Simulation summary

Compound	Space group	Case	Theory	Result
trigonal Zn$_{28}$PdO$_{30}$	P31m, No. 157	ion: Ni2+, site: Zn	NEVPT2	energy of Ni²⁺'s ³T2 band 1.05 eV; energy of Ni²⁺'s ³T1(F) band 1.78 eV; energy of Ni²⁺'s ³T1(P) band 3.39 eV
cubic MgCr$_2$O$_7$	Pa$\bar{3}$, No. 205	-	NEVPT2	energy of Ni²⁺'s ³T2 band 1.16 eV; energy of Ni²⁺'s ³T1(F) band 1.95 eV; energy of Ni²⁺'s ³T1(P) band 3.55 eV
MgSO4	Cmcm	-	NEVPT2	energy of Ni²⁺'s ³T2 band 0.81 eV; energy of Ni²⁺'s ³T1(F) band 1.43 eV; energy of Ni²⁺'s ³T1(P) band 3.11 eV
trigonal MgTa$_2$O$_6$	P$\bar{3}$1m, No. 162	-	NEVPT2	energy of Ni²⁺'s ³T2 band 0.67 eV; energy of Ni²⁺'s ³T1(F) band 1.15 eV; energy of Ni²⁺'s ³T1(P) band 2.89 eV
ZnHfTeO6	P312	-	NEVPT2	energy of Ni²⁺'s ³T2 band 0.66 eV; energy of Ni²⁺'s ³T1(F) band 1.13 eV; energy of Ni²⁺'s ³T1(P) band 2.88 eV
monoclinic MgV$_2$O$_6$	C2/m, No. 12	ion: Ni2+, site: Mg	NEVPT2	energy of Ni²⁺'s ³T2 band 0.87 eV; energy of Ni²⁺'s ³T1(F) band 1.53 eV; energy of Ni²⁺'s ³T1(P) band 3.20 eV
trigonal MgPdTeO$_6$	P321, No. 150	-	NEVPT2	energy of Ni²⁺'s ³T2 band 1.28 eV; energy of Ni²⁺'s ³T1(F) band 2.14 eV; energy of Ni²⁺'s ³T1(P) band 3.69 eV
α-ZnSO$_4$	-	-	NEVPT2	energy of Ni²⁺'s ³T2 band 0.80 eV; energy of Ni²⁺'s ³T1(F) band 1.45 eV; energy of Ni²⁺'s ³T1(P) band 3.12 eV
rhombohedral MgTi(BO$_3$)$_2$	R$\bar{3}$, No. 148	-	NEVPT2	energy of Ni²⁺'s ³T2 band 0.96 eV; energy of Ni²⁺'s ³T1(F) band 1.63 eV; energy of Ni²⁺'s ³T1(P) band 3.26 eV
trigonal Zn$_{38}$PdO$_{40}$	P3m1, No. 156	-	NEVPT2	energy of Ni²⁺'s ³T2 band 0.85 eV
alpha-Mg$_2$V$_2$O$_7$	P2$_1$/c, No. 14	-	NEVPT2	energy of Ni²⁺'s ³T2 band 1.06 eV; energy of Ni²⁺'s ³T1(F) band 1.80 eV; energy of Ni²⁺'s ³T1(P) band 3.40 eV
MgTiTeO6	P312	-	NEVPT2	energy of Ni²⁺'s ³T2 band 0.71 eV; energy of Ni²⁺'s ³T1(F) band 1.23 eV; energy of Ni²⁺'s ³T1(P) band 2.95 eV
lithium niobate-type ZnGeO$_3$	-	-	NEVPT2	energy of Ni²⁺'s ³T2 band 1.05 eV; energy of Ni²⁺'s ³T1(F) band 1.79 eV; energy of Ni²⁺'s ³T1(P) band 3.36 eV